Q: What does r2SCAN give for the (11-20) surface of Hf-Ru-Ga compound Hf2Ru5Ga2 in P-3m1?
A: The N2 adsorption energy ΔE_ads in the molecular state from r2SCAN is -1.11 eV.

Q: What does r2SCAN give for the (001) Mn31LiSi8B12 surface in Pm?
A: The N2 adsorption energy ΔE_ads in the molecular state from r2SCAN is -1.32 eV.

Task: estimate the r2SCAN result for the (191) surface of Zr-Ru-Ga compound Zr2Ru5Ga2 in Cmcm.
Answer: N2 adsorption energy ΔE_ads in the molecular state from r2SCAN -1.47 eV

Task: estimate the r2SCAN result for the (100) surface of CaNi8Zn4 in I4/mmm.
Answer: N2 adsorption energy ΔE_ads in the molecular state from r2SCAN -0.57 eV